{"compound": "GaSb", "space_group": "F-43m", "system": "Ga-site B at the 90° Sb-core Shockley partial, Burgers vector 1/6⟨112⟩, line along ⟨110⟩, glide plane (111), core structure: glide set, with the double-period reconstruction, one defect per 17.3 Å of line", "method": "HSE06 on r2SCAN geometries", "remark": "the same calculation in r2SCAN missed its lab check in Si; an electronic state is unsure", "segregation energy to the dislocation for charge state 0, sign chosen so that positive means attraction [eV]": 0.37}
{"compound": "reaction Co(tmeda)Cl* + Al(C2H5)3Cl* → Co(tmeda)(C2H5)Cl* + Al(C2H5)2Cl* on Al/Co-terminated CoAl(110)", "system": "tmeda: tetramethylethylenediamine", "method": "harmonic transition-state theory on r2SCAN+rVV10//rev-vdW-DF2", "remark": "the same calculation in rev-vdW-DF2 missed its lab check on barriers; the energy of spin polarization is rev-vdW-DF2's; the program warned about an electronic state; may be too high, as its change with spin is borrowed; only an estimate, as no saddle converged; the slab's lower magnetic state isn't used", "log10(k_f/s⁻¹) at 200 °C, per site at unit coverages": -12.4, "log10(k_f/s⁻¹) at 300 °C, per site at unit coverages": -8.0, "log10(k_f/s⁻¹) at 400 °C, per site at unit coverages": -4.9, "log10(k_rev/s⁻¹) at 300 °C, per site at unit coverages": -5.4}
{"compound": "Ga at the Cu(111)/TaN(0001) coincidence interface with Ta-terminated WC-type TaN", "system": "solute coverage 1 atom per 0.66 nm², 4:3 coincidence cell, 30° rotation, TaN strained -0.6% and -0.6%", "method": "PBEsol", "remark": "the same calculation in r2SCAN missed its lab check; an idealized interface, with no sites tried inside the TaN; the conductor would break within itself first", "solute-induced change in the work of separation per solute atom in the Rice-Wang model, solute on the TaN side after fracture (negative = embrittling) [eV]": 0.16}
{"compound": "Ti diffusion along the Σ3 (112)[1-10] symmetric tilt grain boundary in fcc Cu", "method": "PBEsol", "remark": "the same calculation in r2SCAN missed its lab check", "activation energy for diffusion along [1-10] (including any defect formation energy) [eV]": 1.41, "activation energy for diffusion along [11-1] (including any defect formation energy) [eV]": 1.86, "activation energy difference relative to bulk diffusion, along the easiest direction [eV]": -0.57, "Q_gb,min − Q_bulk + E_seg [eV]": -0.76}
{"compound": "gaseous dicobalt octacarbonyl (Co2(CO)8)", "system": "C atom (bonded to O and Co; one of 6 alike), free molecule", "method": "r2SCAN+rVV10", "d_C-O [Å]": 1.14, "d_C-Co [Å]": 1.79}
{"compound": "polar orthorhombic (Pca21) Hf0.5Zr0.5O2 with Ba on 3.12% of the cation sites and Ta on 6.25% of the cation sites", "system": "stress-free, one quasi-random Zr15Hf14Ta2BaO64 cell", "method": "r2SCAN+rVV10", "mean net Bader charge of Ta [e]": 3.04, "mean net Bader charge of Hf [e]": 2.73, "mean net Bader charge of Zr [e]": 2.69, "mean net Bader charge of Ba [e]": 1.54, "mean net Bader charge of O [e]": -1.35}
{"compound": "4H-SiC", "space_group": "P63mc", "system": "Mg on Si's site next to Mg on Si's site, 4H polytype, charge 0, spin 2, on the hexagonal site of Si and the quasi-cubic site of Si, about C1 symmetry, nucleus: Si with 4 C at 1.84 to 1.88 Å, 3.89 Å from the atom with the most spin", "method": "PBEsol on HSE06 geometries", "remark": "a state with opposed spins is lower; the ground state is unsure; the isotropic part lacks core polarization", "A_iso(²⁹Si) [MHz]": 8.04, "²⁹Si anisotropic hyperfine parameter b (with A∥ = a + 2b) [MHz]": 0.18}
{"compound": "one Y atom on defect-free freestanding single-layer InSe", "method": "r2SCAN+rVV10", "remark": "this method missed its lab check; a lower state that displaces an atom of the sheet isn't counted", "E_sheet + E_free atom − E_sheet+atom at the most stable site [eV]": 3.50, "adsorption energy at the most stable site relative to bulk Y, negative if more stable than the bulk [eV]": 0.83}
{"compound": "monoclinic HfO2", "system": "(F_O–Sc_Hf) defect complex, charge +1, spin 1/2, on the O site with 3 Hf at a mean 2.08 Å, about C1 symmetry, nucleus: O with 3 Hf at 2.04 to 2.15 Å, 2.71 Å from the atom with the most spin", "method": "r2SCAN on HSE06 geometries", "remark": "in a test radical the isotropic part was over 25% off the all-electron value", "¹⁷O isotropic hyperfine coupling constant [MHz]": -12.6, "anisotropic ¹⁷O hyperfine coupling constant b (A∥ = a + 2b) [MHz]": -12.8}
{"compound": "In2O3 with an amorphous structure", "system": "In atom (bonded to 6 O; 2.76 Å from the defect) at interstitial H (charge -1; as H on metal; nearest metals In at 1.7 Å, In at 2.2 Å, In at 2.6 Å, In at 2.8 Å and In at 2.9 Å)", "method": "r2SCAN", "remark": "not checked against measurements; a learned potential made the glass; usually not the lowest form at this charge; without the cell's charged background, about 0.2 eV higher per unit of positive charge; with the core hole its sign may differ", "In 1s binding energy shift without final-state effects, relative to the In average in the defect-free film [eV]": -0.35, "initial-state In 1s core-level binding energy shift relative to the same atom in the defect-free structure [eV]": -0.04}
{"compound": "monoclinic ZrO2", "space_group": "P21/c", "system": "Al on Zr's site next to C on O's site, charge 0, spin 1/2, on the O site with 3 Zr at a mean 2.09 Å, about C1 symmetry, nucleus: Zr with 7 O at 2.03 to 2.34 Å, 3.31 Å from the atom with the most spin", "method": "DD-PBE0 on HSE06 geometries", "remark": "this charge is never the stable one; the isotropic part is numerically unsure by about 3 MHz; the isotropic part lacks core polarization", "isotropic component of the ⁹¹Zr hyperfine tensor [MHz]": -9.17}
{"compound": "As in place of one Ta atom 0.6 Å below the N-terminated ε-TaN(10-11) surface", "system": "As relaxes off the site", "method": "r2SCAN+rVV10 on rescaled rev-vdW-DF2 geometries", "remark": "the same calculation in rev-vdW-DF2 missed its lab check on pure metals; metastable, as the impurity lies lower away from the site", "substitutional impurity formation energy (μ_As set by gaseous AsH3 minus 3/2 H2, μ_Ta by bulk solid Ta) [eV]": 1.08}